Crystal; System; Method; Remark; Vertical emission energy for radiative electron capture at charge state +1 [eV]; Vertical optical ionization energy, electron to the conduction band, initial charge state 0 [eV]
monoclinic hafnium dioxide; Hf-site Zr next to a missing O atom (Zr_Hf–V_O), at the O site with 3 Hf neighbors (average distance 2.08 Å), spin moment 1 μB in the +1 charge state and 0 μB in the 0 charge state, with the 0 charge state in a metastable structure; HISS; such values missed their lab check; 0.79; 2.93